We ran PET-OMat-S (machine-learned potential) on the (11-20) face of dihafnium sulfide (Hf2S) (P63/mmc, No. 194) (10.0 Å thick film) and found that its surface energy is 1.75 J/m².
When the (010) surface of Pd4BiAs3 (Imm2) (18.0 Å film) is calculated with HSE12s (remark: doubtful: it includes the strain energy of another functional's geometry), the surface energy is 0.91 J/m².
We ran r2SCAN on the Mo6Ag(001) surface (Fmmm, No. 69) (15.8 Å thick film) and found that its surface energy is 3.17 J/m².
When the YNiZn3(010) surface (P21/m, No. 11) (6.0 Å thick film) is calculated with r2SCAN, the surface energy is 1.30 J/m².
We ran PET-OMat-S (machine-learned potential) on the Zr2NiAsP(11-20) surface (P63/mmc, No. 194) (3.8 Å thick film) and found that its surface energy is 1.53 J/m².
When the SrCaNF(11-20) surface (R3m, No. 160) (10.8 Å thick film) is calculated with HSE06, the surface energy is 1.03 J/m².
We ran r2SCAN+rVV10 on the (100) surface of Ag2AlBO4 (I-4) (12.0 Å film) and found that its surface energy is 1.80 J/m².
We ran PET-MAD-S 1.6 (machine-learned potential) on the Hf4In2BN(10-10) surface (P-3m1, No. 164) (14.4 Å thick film) and found that its surface energy is 2.35 J/m².
When the BaSiTe3(100) surface (P-1, No. 2) (11.3 Å thick film) is calculated with PBEsol+D3(BJ) (remark: doubtful: it includes the strain energy of another functional's geometry), the surface energy is 0.34 J/m².
We ran HSE06 on the V4W3Mn(110) surface (P4/mmm, No. 123) (8.5 Å thick film) (remark: doubtful: it includes the strain energy of another functional's geometry) and found that its surface energy is 3.30 J/m².
When the (110) surface of Sc2NbZn (P4/mmm) (6.5 Å film) is calculated with HSE06 (remark: doubtful: it includes the strain energy of another functional's geometry), the surface energy is 1.34 J/m².
When the LaYBi2(11-20) surface (R-3m, No. 166) (4.5 Å thick film) is calculated with PET-OMat-S (machine-learned potential), the surface energy is 0.72 J/m².